Task: estimate the r2SCAN result for IrCo5 (space group Cm, #8).
Answer: near-Fermi-level density of states (DOS, window half-width ≈ 0.4 eV) 0.864 states/eV per atom, spin polarization near the Fermi level -53.58 % and largest atomic spin magnetic moment 1.947 μ_B